{"formula": "N dangling bond (backed by two Si) near the interface of SiO2 on Si3N4 (model 2)", "case": "depth in a-Si₃N₄ = 5.1 Å, relative to interface 1", "xc": "hybrid DFT (HSE06)", "remark": "one site in one model; this method missed its lab check", "vertical level above valence band of amorphous Si3N4 (charge 0 to -1) [eV]": 2.25, "relaxation energy after the vertical transition (charge 0 to -1) [eV]": 1.16, "vertical level above valence band of amorphous Si3N4 (charge -1 to 0) [eV]": 0.06, "relaxation energy after the vertical transition (charge -1 to 0) [eV]": 1.03, "mass-weighted displacement ΔQ between the charge states (0/-1) [amu^½ Å]": 2.6}